First-principles data

Calculations on an O atom (bonded to 2 In and 2 Zn; 2.55 Å from the defect) at an O vacancy holding one H (charge +1; as H on metal; the missing O was bonded to 2 In and 1 Ga; nearest metals Ga at 1.7 Å, In at 2.0 Å, In at 2.4 Å, Ga at 3.3 Å and Zn at 3.8 Å) in low-density a-InGaZnO$_4$ model with ρ = 4.75 g·cm⁻³ with r²SCAN (remark: not checked against measurements; a learned potential made the glass; without the cell's charged background, about 0.2 eV higher per unit of positive charge; with the core hole its sign may differ) yield an initial-state O 1s binding-energy shift (relative to its element's mean in the defect-free film) of 0.34 eV and an initial-state O 1s binding-energy shift (relative to the same atom without the defect) of 0.64 eV.